Computed values

r²SCAN predicts that GdHfOs4 (space group F-43m) has a bulk modulus B$_0$ of 244 GPa. r2SCAN+U+rVV10 predicts that Fe3S2Br5 (space group Imm2) has a magnetization M of 0.00 μB/atom. r²SCAN gives Eu2PI (space group R-3m) a bulk modulus B$_0$ of 33 GPa. r2SCAN+U predicts that BaFeS$_2$O$_8$ (space group R$\bar{3}$) has a ΔH$_f$ of -2.08 eV per atom.